Relaxed structures from a DFT study of these cases:
- tricarbonyl(cycloheptatriene)molybdenum adsorbed on a full inhibitor layer of bis(dimethylamino)dimethylsilane (bound by SiMe2(NMe2)2 → SiC4H12N* + C2H6N*; 1.1 per nm²) on bare TiN(100)
- the reaction [C2H6N]* + Mo(cht)(CO)3 → [C2H6N]Mo(cht)(CO)2* + CO (Mo(cht)(CO)3 = tricarbonyl(cycloheptatriene)molybdenum) at a full inhibitor layer of bis(dimethylamino)dimethylsilane (bound by SiMe2(NMe2)2 → SiC4H12N* + C2H6N*; 1.1 per nm²) on bare TiN(100)
- the reaction Mo(cht)(CO)3 → Mo(cht)(CO)2* + CO* (Mo(cht)(CO)3 = tricarbonyl(cycloheptatriene)molybdenum) at a full inhibitor layer of bis(dimethylamino)dimethylsilane (bound by SiMe2(NMe2)2 → SiC4H12N* + C2H6N*; 1.1 per nm²) on bare TiN(100)
- the reaction Mo(cht)(CO)3 → C10H7MoO3* + H* (by C-H scission, on the surface's metal atoms; Mo(cht)(CO)3 = tricarbonyl(cycloheptatriene)molybdenum) at a full inhibitor layer of bis(dimethylamino)dimethylsilane (bound by SiMe2(NMe2)2 → SiC4H12N* + C2H6N*; 1.1 per nm²) on bare TiN(100)
- tricarbonyl(cycloheptatriene)molybdenum adsorbed on a full inhibitor layer of bis(dimethylamino)dimethylsilane (bound by SiMe2(NMe2)2 → SiC4H12N* + C2H6N*; 1.1 per nm²), less one molecule per cell, on bare TiN(100)
- the reaction Mo(cht)(CO)3 → Mo(cht)(CO)2* + CO* (and then CO leaves to the gas; Mo(cht)(CO)3 = tricarbonyl(cycloheptatriene)molybdenum) at a full inhibitor layer of bis(dimethylamino)dimethylsilane (bound by SiMe2(NMe2)2 → SiC4H12N* + C2H6N*; 1.1 per nm²), less one molecule per cell, on bare TiN(100)
- the reaction Mo(cht)(CO)3 → C10H7MoO3* + H* (by C-H scission, on the surface's metal atoms; Mo(cht)(CO)3 = tricarbonyl(cycloheptatriene)molybdenum) at a full inhibitor layer of bis(dimethylamino)dimethylsilane (bound by SiMe2(NMe2)2 → SiC4H12N* + C2H6N*; 1.1 per nm²), less one molecule per cell, on bare TiN(100)
- the reaction [C2H6N]* + Mo(cht)(CO)3 → [C2H6N]Mo(cht)(CO)2* + CO (Mo(cht)(CO)3 = tricarbonyl(cycloheptatriene)molybdenum) at a full inhibitor layer of bis(dimethylamino)dimethylsilane (bound by SiMe2(NMe2)2 → SiC4H12N* + C2H6N*; 1.1 per nm²), less one molecule per cell, on bare TiN(100)

They can include metastable forms and reference structures, such as a clean host or a free molecule. Learned potentials proposed many of the starting structures, and made any amorphous part.

A slab (C15H26MoN82O2SiTi80), relaxed in r2SCAN+rVV10 with the first 80 atoms held:
207
Lattice="13.3585 0 0 0 13.3585 0 0 0 27.5" pbc="T T F"
N 0 0 6
N 6.679 0 6
Ti 4.676 0.668 6
Ti 11.355 0.668 6
N 2.672 1.336 6
N 9.351 1.336 6
Ti 0.668 2.004 6
Ti 7.347 2.004 6
N 5.343 2.672 6
N 12.023 2.672 6
Ti 3.34 3.34 6
Ti 10.019 3.34 6
N 1.336 4.008 6
N 8.015 4.008 6
Ti 6.011 4.676 6
Ti 12.691 4.676 6
N 4.008 5.343 6
N 10.687 5.343 6
Ti 2.004 6.011 6
Ti 8.683 6.011 6
N 0 6.679 6
N 6.679 6.679 6
Ti 4.676 7.347 6
Ti 11.355 7.347 6
N 2.672 8.015 6
N 9.351 8.015 6
Ti 0.668 8.683 6
Ti 7.347 8.683 6
N 5.343 9.351 6
N 12.023 9.351 6
Ti 3.34 10.019 6
Ti 10.019 10.019 6
N 1.336 10.687 6
N 8.015 10.687 6
Ti 6.011 11.355 6
Ti 12.691 11.355 6
N 4.008 12.023 6
N 10.687 12.023 6
Ti 2.004 12.691 6
Ti 8.683 12.691 6
Ti 0 0 8.112
Ti 6.679 0 8.112
N 4.676 0.668 8.112
N 11.355 0.668 8.112
Ti 2.672 1.336 8.112
Ti 9.351 1.336 8.112
N 0.668 2.004 8.112
N 7.347 2.004 8.112
Ti 5.343 2.672 8.112
Ti 12.023 2.672 8.112
N 3.34 3.34 8.112
N 10.019 3.34 8.112
Ti 1.336 4.008 8.112
Ti 8.015 4.008 8.112
N 6.011 4.676 8.112
N 12.691 4.676 8.112
Ti 4.008 5.343 8.112
Ti 10.687 5.343 8.112
N 2.004 6.011 8.112
N 8.683 6.011 8.112
Ti 0 6.679 8.112
Ti 6.679 6.679 8.112
N 4.676 7.347 8.112
N 11.355 7.347 8.112
Ti 2.672 8.015 8.112
Ti 9.351 8.015 8.112
N 0.668 8.683 8.112
N 7.347 8.683 8.112
Ti 5.343 9.351 8.112
Ti 12.023 9.351 8.112
N 3.34 10.019 8.112
N 10.019 10.019 8.112
Ti 1.336 10.687 8.112
Ti 8.015 10.687 8.112
N 6.011 11.355 8.112
N 12.691 11.355 8.112
Ti 4.008 12.023 8.112
Ti 10.687 12.023 8.112
N 2.004 12.691 8.112
N 8.683 12.691 8.112
Ti 4.695 0.66 10.229
Ti 11.36 0.676 10.21
N 2.674 1.332 10.244
N 9.354 1.338 10.23
Ti 0.658 2.02 10.231
Ti 7.338 1.992 10.231
N 5.344 2.669 10.236
Ti 3.341 3.33 10.213
Ti 10.038 3.345 10.221
N 8.019 4.009 10.237
Ti 6.005 4.672 10.226
Ti 12.688 4.67 10.249
N 4.006 5.352 10.24
Ti 1.994 6.005 10.212
Ti 8.686 6.02 10.213
N 6.679 6.68 10.235
Ti 11.367 7.34 10.216
Ti 4.685 7.373 10.207
N 2.671 8.017 10.234
N 9.343 8.019 10.242
Ti 0.661 8.682 10.214
Ti 7.307 8.7 10.217
N 12.021 9.35 10.24
Ti 3.379 10.019 10.225
Ti 10.022 10.01 10.217
N 1.342 10.683 10.237
N 8.015 10.685 10.238
Ti 6.001 11.351 10.243
Ti 12.687 11.351 10.211
N 4.009 12.027 10.238
N 10.682 12.023 10.237
Ti 2.01 12.689 10.228
Ti 8.661 12.695 10.234
N 0 13.357 10.238
N 6.678 13.352 10.244
N 12.025 2.675 10.256
N 1.332 4.012 10.253
N 10.692 5.345 10.263
N 0.001 6.674 10.264
N 5.344 9.354 10.259
Ti 2.586 1.36 12.23
Ti 9.358 1.351 12.215
Ti 5.357 2.767 12.234
Ti 8.025 4.009 12.222
Ti 3.993 5.352 12.234
Ti 6.68 6.664 12.227
Ti 2.678 8.025 12.223
Ti 9.349 8.022 12.226
Ti 12.021 9.347 12.243
Ti 1.306 10.686 12.221
Ti 8.017 10.674 12.227
Ti 3.971 11.935 12.243
Ti 10.679 12.021 12.227
Ti 13.356 13.343 12.232
Ti 12.032 2.625 12.34
Ti 1.379 4.012 12.303
N 12.679 4.677 12.325
Ti 10.651 5.364 12.288
N 2.032 6.044 12.29
Ti 0.018 6.706 12.335
N 4.669 7.328 12.321
N 11.335 7.369 12.318
Ti 6.803 13.347 12.32
N 11.356 0.652 12.355
N 0.676 1.99 12.363
N 7.352 2.017 12.366
N 3.341 3.339 12.368
N 10.005 3.34 12.357
N 6.012 4.683 12.401
N 8.686 6.017 12.398
N 0.671 8.687 12.365
N 7.35 8.679 12.361
N 3.332 10.018 12.365
N 10.016 10.012 12.384
N 6.013 11.357 12.35
N 12.687 11.351 12.381
N 1.998 12.688 12.38
N 8.706 12.685 12.398
Ti 5.359 9.324 12.561
N 4.659 0.675 12.671
H 11.106 2.09 14.255
Si 4.892 0.539 14.392
Mo 12.898 4.81 14.482
N 5.271 9.133 14.525
N 6.606 0.071 14.643
C 1.463 4.884 14.74
H 3.17 9.051 14.667
H 3.922 11.554 14.714
C 12.787 6.709 14.819
H 7.327 2.054 14.87
C 11.845 2.624 14.858
H 5.097 3.027 14.877
H 7.34 9.163 14.917
H 6.209 11.354 14.857
H 12.696 0.658 15.025
H 8.542 0.782 15.075
O 2.574 5.002 15.119
H 7.909 11.833 15.059
H 2.767 12.843 15.118
H 3.5 2.41 15.227
H 4 7.557 15.176
O 12.643 7.832 15.154
C 4.062 8.66 15.168
C 3.822 12.559 15.151
C 7.498 1.058 15.271
C 4.563 2.154 15.272
H 10.129 3.915 15.305
C 6.412 8.773 15.338
C 6.869 12.119 15.26
H 6.527 7.675 15.425
C 12.755 1.654 15.472
C 11.174 3.729 15.533
H 4.007 8.989 16.216
H 4.108 12.436 16.201
H 4.843 2.071 16.326
H 6.744 12.164 16.35
H 7.36 1.078 16.359
H 6.312 9.156 16.365
C 0.283 1.822 16.461
C 11.835 4.536 16.474
H 0.877 0.966 16.771
C 13.223 4.369 16.752
H 11.307 5.401 16.864
C 0.558 3.096 17.177
H 1.642 3.278 17.161
H 0.295 5.22 17.275
H 0.326 2.948 18.244
